Simulation summary

- MnFe3 in P63/mmc, Ru substituting for Fe, 1 in 18: PBEsol (remark: doubtful) substitution energy E_sub 0.31 eV
- TaNiAl2, (110)-oriented film, film thickness ~8 Å, plane indexed on the ordered lattice: r2SCAN average DOS within approximately ±0.2 eV of the Fermi level 0.462 states/eV per atom
- RhCo3 in Pm-3m, No. 221, (311) surface, 5.4-Å-thick slab: PBEsol average DOS within approximately ±0.2 eV of the Fermi level 1.364 states/eV per atom, spin polarisation of the electronic states near the Fermi level -53.23 %, largest on-site spin moment 1.949 Bohr magnetons
- ordered SnS0.25Se1.75, substitutional chlorine impurity at the selenium site (site 7 of 7) in a sheet, 1-in-21 replacement: PBEsol (remark: doubtful) WF 5.09 eV